Simulation summary

* orthorhombic distrontium silicide: DFT (r2SCAN) E_above_hull 0.0 meV per atom, cohesive energy E_c 3.22 eV per atom, ρ 3.37 g/cm^3
* Ba3CaIr2O9 (space group P-3m1): hybrid DFT (HSE06) magnitude of the largest Ir magnetic moment within atomic spheres 0.86 Bohr magnetons, magnitude of the largest O magnetic moment within atomic spheres 0.24 Bohr magnetons
* Ti4MnCo (space group P4/mmm): DFT (r2SCAN) number of electrons in occupied 3d states per Ti atom 3.0, occupied Ti 3d band center relative to the Fermi level -1.40 eV, number of electrons in occupied 3d states per Mn atom 5.6, occupied Mn 3d band center relative to the Fermi level -2.63 eV, number of electrons in occupied 3d states per Co atom 7.8, occupied Co 3d band center relative to the Fermi level -2.40 eV
* RhPdSb4 (space group P2_1/c): DFT (r2SCAN) unscreened Drude plasma energy 3.19 eV, smallest principal Drude plasma energy ħω_p 2.93 eV, lowest plasmon energy 16.76 eV, absorptance averaged over the solar spectrum in the opaque limit 42 %, visible transmittance T_vis at a film thickness of 10 nm 14 %, width of the photon-energy range with hyperbolic dispersion 0.00 eV
* TiMo5Al2 (space group P-4m2): DFT (r2SCAN) shear modulus μ 114 GPa, E 290 GPa, lateral contraction ratio ν 0.27, ρ 7.91 g/cm^3, bulk modulus (K) 215 GPa, universal anisotropy index A^U 0.22
* LaAu3F12 (space group R-3c): DFT (r2SCAN) bulk modulus B 33 GPa
* Zr8CO3 (space group C2/m): DFT (r2SCAN) second-order elastic constant C44 114 GPa, second-order elastic constant C55 77.0 GPa, second-order elastic constant C66 71.8 GPa, second-order elastic constant C15 2.1 GPa, second-order elastic constant C25 36.0 GPa, second-order elastic constant C35 -28.1 GPa
* Ni4Sn3Sb (space group Pmm2): DFT (r2SCAN) second-order elastic constant C11 189 GPa, second-order elastic constant C12 86.8 GPa, second-order elastic constant C13 106 GPa, second-order elastic constant C22 208 GPa, second-order elastic constant C23 89.2 GPa, second-order elastic constant C33 186 GPa